First-principles data

According to r2SCAN, CaC6 (space group R-3m) has a zz component of the Ca electric-field-gradient tensor in its principal axis system of -3.82 ×10²¹ V/m², an electric field gradient asymmetry η at the calcium nucleus of 0.00, a Ca quadrupolar coupling magnitude of 3.77 MHz, a highest ν_NQR(Ca) of 0.808 MHz, a zz component of the C electric-field-gradient tensor in its principal axis system of 0.37 ×10²¹ V/m² and an electric field gradient asymmetry η at the carbon nucleus of 0.19.
At the r2SCAN+rVV10 level, AgAuGa₂Te₄ (space group I-4) shows a zz component of the Ag electric-field-gradient tensor in its principal axis system of 2.04 ×10²¹ V/m², an electric field gradient asymmetry η at the silver nucleus of 0.00, a zz component of the Te electric-field-gradient tensor in its principal axis system of -26.2 ×10²¹ V/m² and an electric field gradient asymmetry η at the tellurium nucleus of 0.67.
According to r2SCAN+U, Ag₂NiSnF₈ (space group P2/m) has a zz component of the Sn electric-field-gradient tensor in its principal axis system of 7.82 ×10²¹ V/m² and an electric field gradient asymmetry η at the tin nucleus of 0.27.
At the r2SCAN level, CaNiAlSi₂ (space group I-4m2) shows a zz component of the Si electric-field-gradient tensor in its principal axis system of 1.70 ×10²¹ V/m² and an electric field gradient asymmetry η at the silicon nucleus of 0.21.
At the r2SCAN+rVV10 level, Rb₅Au₃O₂ (space group Pbam) shows a zz component of the O electric-field-gradient tensor in its principal axis system of 11.0 ×10²¹ V/m², an electric field gradient asymmetry η at the oxygen nucleus of 0.01, an O quadrupolar coupling magnitude of 6.81 MHz and a highest ν_NQR(O) of 2.04 MHz.
According to r2SCAN+U, K₃WF₇ (space group Cm) has a zz component of the W electric-field-gradient tensor in its principal axis system of -20.7 ×10²¹ V/m² and an electric field gradient asymmetry η at the tungsten nucleus of 0.30.
At the r2SCAN level, La6Mg23Ir (space group Fm-3m) shows a zz component of the La electric-field-gradient tensor in its principal axis system of 4.11 ×10²¹ V/m², an electric field gradient asymmetry η at the lanthanum nucleus of 0.00, a La quadrupolar coupling magnitude of 20.5 MHz, a highest ν_NQR(La) of 4.38 MHz and a zz component of the Ir electric-field-gradient tensor in its principal axis system of 0.00 ×10²¹ V/m².
At the r2SCAN+rVV10 level, Ba₆Sb₂AsN (space group P2₁/c) shows a zz component of the Sb electric-field-gradient tensor in its principal axis system of -4.18 ×10²¹ V/m², an electric field gradient asymmetry η at the antimony nucleus of 0.68, a Sb quadrupolar coupling magnitude of 54.9 MHz, a highest ν_NQR(Sb) of 15.3 MHz, a zz component of the As electric-field-gradient tensor in its principal axis system of 3.01 ×10²¹ V/m² and an electric field gradient asymmetry η at the arsenic nucleus of 0.56.
At the r2SCAN level, TaNb2Ir (space group P42/mmc) shows a zz component of the Ta electric-field-gradient tensor in its principal axis system of 11.2 ×10²¹ V/m², an electric field gradient asymmetry η at the tantalum nucleus of 0.00, a Ta quadrupolar coupling magnitude of 857 MHz, a highest ν_NQR(Ta) of 184 MHz, a zz component of the Nb electric-field-gradient tensor in its principal axis system of 9.25 ×10²¹ V/m² and an electric field gradient asymmetry η at the niobium nucleus of 0.27.
At the r2SCAN level, MgAgAu₄Al₂ (space group R-3m) shows a zz component of the Mg electric-field-gradient tensor in its principal axis system of -0.22 ×10²¹ V/m², an electric field gradient asymmetry η at the magnesium nucleus of 0.00, a Mg quadrupolar coupling magnitude of 1.07 MHz, a highest ν_NQR(Mg) of 0.322 MHz, a zz component of the Ag electric-field-gradient tensor in its principal axis system of 0.74 ×10²¹ V/m² and an electric field gradient asymmetry η at the silver nucleus of 0.00.
According to r2SCAN+rVV10, C14H15NO4 (space group P-1) has a zz component of the N electric-field-gradient tensor in its principal axis system of -6.85 ×10²¹ V/m², an electric field gradient asymmetry η at the nitrogen nucleus of 0.06, a N quadrupolar coupling magnitude of 3.38 MHz and a highest ν_NQR(N) of 2.59 MHz.
According to r2SCAN+rVV10, RbKCeCl6 (space group P-31c) has a zz component of the Rb electric-field-gradient tensor in its principal axis system of 2.21 ×10²¹ V/m², an electric field gradient asymmetry η at the rubidium nucleus of 0.00, a Rb quadrupolar coupling magnitude of 7.13 MHz, a highest ν_NQR(Rb) of 3.57 MHz, a zz component of the K electric-field-gradient tensor in its principal axis system of 0.86 ×10²¹ V/m² and an electric field gradient asymmetry η at the potassium nucleus of 0.00.
According to r2SCAN+rVV10, C₂₀H₂₀CoN₆O₁₀ (space group P-1) has a zz component of the Co electric-field-gradient tensor in its principal axis system of 11.1 ×10²¹ V/m², an electric field gradient asymmetry η at the cobalt nucleus of 0.86, a Co quadrupolar coupling magnitude of 112 MHz and a highest ν_NQR(Co) of 22.2 MHz.
According to r2SCAN+rVV10, Rb₂HgPtBr₆ (space group Fm-3m) has a zz component of the Rb electric-field-gradient tensor in its principal axis system of 0.00 ×10²¹ V/m², a zz component of the Hg electric-field-gradient tensor in its principal axis system of 0.00 ×10²¹ V/m², a zz component of the Pt electric-field-gradient tensor in its principal axis system of 0.00 ×10²¹ V/m², a zz component of the Br electric-field-gradient tensor in its principal axis system of 50.8 ×10²¹ V/m², an electric field gradient asymmetry η at the bromine nucleus of 0.00 and a Br quadrupolar coupling magnitude of 379 MHz.
According to r2SCAN+rVV10, C₁₀H₈Cl₂CuN₂ (space group C2/c) has a zz component of the N electric-field-gradient tensor in its principal axis system of -5.67 ×10²¹ V/m², an electric field gradient asymmetry η at the nitrogen nucleus of 0.06, a N quadrupolar coupling magnitude of 2.80 MHz, a highest ν_NQR(N) of 2.15 MHz, a zz component of the Cu electric-field-gradient tensor in its principal axis system of -9.42 ×10²¹ V/m² and an electric field gradient asymmetry η at the copper nucleus of 0.01.
According to r2SCAN, Y₂RhPt₃Si₄ (space group P-4m2) has a zz component of the Y electric-field-gradient tensor in its principal axis system of 3.36 ×10²¹ V/m², an electric field gradient asymmetry η at the yttrium nucleus of 0.11, a zz component of the Rh electric-field-gradient tensor in its principal axis system of -5.50 ×10²¹ V/m² and an electric field gradient asymmetry η at the rhodium nucleus of 0.00.